formula & space group & case & theory & remark & result \\
\hline
indium gallium phosphide (InGa2P3) & I-4m2 & - & r2SCAN+D3(BJ) & - & V/N 22 Å3/atom \\
Zn3S2Se & Cm & - & vdW-DF2 & - & formation enthalpy -1.0 eV/atom \\
VTa3P4 & Pmm2 & - & DFT-PBE & - & V/N 15 Å3/atom \\
Zr4SiO10 & R-3m & - & DFT-PBE & doubtful: it includes the strain energy of another functional's geometry & formation enthalpy -3.0 eV/atom \\
Ti4PtAl7 & Pmmm & - & EAM (force field) & - & incompressibility 71 GPa \\
ordered W0.5Mo0.5S2 & - & freestanding sheet, +0.8% uniaxial strain along a shortest lattice vector & HSE06@PBE & - & calculated band gap 2.4 eV \\
half-Heusler TiCoAs & F-43m & at 2.5 GPa & DFT-PBEsol & - & static dielectric constant ε_0 29 \\
ordered Hf0.5Zr0.5O2 & Cmmm & - & DFT-PBE & doubtful: it includes the strain energy of another functional's geometry & energy per atom referenced to the I-4m2 structure 25.55 meV atom⁻¹ \\